Calculated properties

When Be₃CdO₄ (No. 6) (+3% equibiaxial strain in (001)) is calculated with vdW-DF-cx, the calculated Eg is 1.85 eV.

We ran SevenNet-l3i5 (machine-learned potential) on cubic O₂Ti (No. 225) and found that its isotropic shear modulus μ (Hill approximation) is 64.26 GPa, its Young's modulus (Voigt–Reuss–Hill average) is 177.8 GPa, its C11 is 541.0 GPa, its C12 is 112.3 GPa, its C44 is 19.71 GPa and its Poisson's ratio (Hill) is 0.384. Measurements on O2Ti (rutile, P42/mnm) find a shear modulus of 108.1 GPa (isotropic polycrystalline average) and a Young's modulus of 283 GPa (ceramic). Measurements on O2Ti (tetragonal) find a Poisson's ratio of 0.268 (polycrystal, 293 K).

When Co₃Ir (No. 187) is calculated with DFT (PBE), the a is 2.616 angstrom, the c is 8.174 angstrom, the ρ is 12.64 g/cm3 and the nearest-neighbor distance averaged over all atoms is 2.505 angstrom.

We ran DFT (PBE) on AlB₂N₃ (No. 156) and found that its atomic volume is 7.5 A^3/atom.

When ordered AlP₀.₂₅As₀.₅Sb₀.₂₅ (No. 8) is calculated with DFT (PBEsol), the hole eff. mass (directional harmonic avg.) is 0.242 m_0, the isotropic shear modulus μ (Hill approximation) is 37.35 GPa, the Young's modulus (Voigt–Reuss–Hill average) is 94.99 GPa, the Poisson's ratio (Hill) is 0.272 and the HV (empirical estimate) is 5.640 GPa.

When ordered InSb₀.₂₅P₀.₇₅ (No. 215) (+0.8% equibiaxial strain in (001)) is calculated with DFT-LDA, the lowest optical phonon frequency at Γ (imaginary shown as negative) is 53.46 1/cm.

We ran MS2 on ordered In₀.₅Al₀.₅Sb (No. 156) (lattice parameters set to InGaSb₂ values) and found that its calculated Eg is 0.80 eV.

When Co₃O₁₂Sn₄Sr (No. 204) is calculated with PBE+U, the formation energy is -1.95 eV/atom.

When CaTi4S8 (R-3m) is calculated with r2SCAN+rVV10 (remark: doubtful: it includes the strain energy of another functional's geometry), the formation energy is -1.78 eV/atom.

We ran DFT (PBE) on CoMo₈Sb₄Si₂ (No. 121) and found that its maximum atom-resolved spin moment is 0.000 μ_B.

We ran DFT (PBE) on BaO₆PbSn₂ (No. 123) and found that its atomic volume is 14.7 A^3/atom.

We ran PET-OMAD-S (machine-learned potential) on 2H-CSi (input structure: wurtzite (B4)) and found that its formation energy is -0.27 eV/atom. In the lab, CSi (cubic, beta, F-43m) shows a formation enthalpy of -0.338 eV/atom (298.15 K).